Computed values

[PET-OMAD-S (machine-learned potential)] ZrNbGa [I4/mmm], +2% uniaxial strain along [110]: volume = 18.7 Å³ per atom
[GGA-PBEsol] ilmenite-type zinc metasilicate [R-3], +2.4% uniaxial strain along [0001] (remark: doubtful): hole effective mass mh* harmonically averaged over directions = 2.967 mₑ
[GGA-PBEsol] Rh4Co6NiRu [P-1]: volume = 11.8 Å³ per atom
[WC] MnH12TeO9 [R3], at 3 GPa: total magnetic moment per atom = 0.22 μB/atom
[PET-OMat-S (machine-learned potential)] CrCo3S4 [P-43m]: volume = 17.0 Å³ per atom
[r²SCAN] Hf3W [Immm]: volume = 20.5 Å³ per atom
[r²SCAN] M'-lutetium orthotantalate, +1.5% biaxial strain in the (010) plane: energy at which optical absorption first reaches 10 per micrometre = 5.020 eV, R(589 nm) = 14.10 %, index of refraction n for 589 nm light = 2.203, k at 589 nm = 0.000, index of refraction n for 193 nm light = 2.459, k at 193 nm = 0.950
[r²SCAN] In5P2BiSb2 [R3m]: mass density = 5.676 g/cm^3, average distance from each atom to its closest neighbor = 2.694 Å, lattice parameter a = 4.474 Å, unit-cell parameter c = 55.10 Å, mean first-shell distance at the In site = 2.743 Å
[r²SCAN+D3(BJ)] C16H15 [P-1], at 1.5 GPa: theoretical bandgap energy = 1.28 eV
[r²SCAN] Sn6SSeTe4 [P-3m1]: volume = 30.0 Å³ per atom
[PET-OMat-S (machine-learned potential)] GaAl4N2As3 [R3m]: wavenumber of the lowest-lying optical phonon at the Brillouin zone centre (negative if imaginary) = 47.67 1/cm
[GGA-PBEsol] MnPb4 [Fmmm] (remark: not the ground state): mass density = 10.49 g/cm^3, average distance from each atom to its closest neighbor = 2.859 Å, lattice parameter a = 6.575 Å, unit cell dimension b = 6.609 Å, unit-cell parameter c = 12.88 Å, ⟨d⟩ from the Pb site to its 8 NNs = 3.168 Å
[PET-MAD-S 1.6+D3(BJ) (machine-learned potential)] LaTaN2O [Fmmm], +1.5% biaxial strain in the (001) plane, other dimensions held: strain-induced change in total energy = 8.033 meV per atom, average in-plane stress (σxx + σyy)/2 (tensile > 0) = 6.335 GPa
[mBEEF] NbSi2O6 [P-31m]: electronic DOS in a window of about ±0.2 eV centered on the Fermi energy = 0.657 states/eV per atom
[PET-OMat-S (machine-learned potential)] AuAgCu2In2 [P3m1]: elastic constant C11 = 115.7 GPa, elastic constant C12 = 91.13 GPa, elastic constant C13 = 59.69 GPa, elastic constant C33 = 138.9 GPa, elastic constant C44 = 10.96 GPa
[MACE-MPA-0 (machine-learned potential)] V3SnO8 [P2]: volume = 10.8 Å³ per atom